crystal	case	theory	remark	ΔE_a,app (covered − clean), with gas-phase reference states [eV]
reaction Ru(acac)2(CO)2* → Ru(acac)2(CO)* + CO* on Al-terminated RuAl(100) precovered with 2.5 CH3 per nm²	1.61 nm² cell, acac: acetylacetonate	rev-vdW-DF2	this method missed its lab check on clean surfaces' barriers; the clean surface was searched harder than the layer; it binds differently on the clean surface	-1.35
the reaction CoH(PF3)4* → Co(PF3)4* + H* on Co/Si-terminated CoSi(100) precovered with 6.4 Cl per nm²	1.56 nm² cell	RPBE//rev-vdW-DF2	the clean surface's value is doubtful	1.66
the reaction SiH3N(CH3)2* → N(CH3)2* + SiH3* on Si-terminated C54-TiSi2(111) precovered with 5.9 I per nm²	1.36 nm² cell	rev-vdW-DF2	this method missed its lab check on clean surfaces' barriers; the layer has a lower arrangement that the search missed; the surface itself rearranges; it binds differently on the clean surface; the clean surface's value is doubtful	0.73
N2H4* dissociation into NH2NH* + H* on the Ir(111) surface at an acac coverage of 1.9 nm⁻²	1.61 nm² cell, acac: acetylacetonate	r2SCAN+rVV10//rev-vdW-DF2	the same calculation in rev-vdW-DF2 missed its lab check on clean surfaces' barriers; the clean surface's cell may differ in width	0.10